Calculated properties

Calculations on monoclinic CGeSi4 (No. 8) with r2SCAN meta-GGA yield an average DOS within approximately ±0.2 eV of the Fermi level of 0.048 states/eV per atom.
Calculations on monoclinic LaHS2 (No. 11) with DFT (PBEsol) yield a lowest zone-center optical phonon frequency (negative if imaginary) of -147.9 cm⁻¹, a mean high-frequency relative permittivity of 5.788 and a n_avg (long-wavelength limit, mean over directions) of 2.406.